Computed values

| Crystal | Case | Method | Remark | Ga 2p BE shift vs. mean Ga BE of the defect-free film [eV] |
|---|---|---|---|---|
| low-density amorphous InGaZnO₄ (5.24 g/cm³) | Ga atom (neighbours O at 1.82, 1.84 and 1.86 Å; H at 1.60 Å; nearest metal Ga at 3.09 Å; 1.6 Å from the defect) at an O vacancy holding one H (charge +1; as H on metal; the missing O was bonded to 2 In and 1 Ga; nearest metals Ga at 1.8 Å, In at 2.3 Å, In at 2.4 Å, Ga at 3.3 Å and In at 3.4 Å) | LAK ΔSCF on r²SCAN geometries | not checked against measurements; a learned potential made the glass; without the cell's charged background, about 0.2 eV higher per unit of positive charge | 0.04 |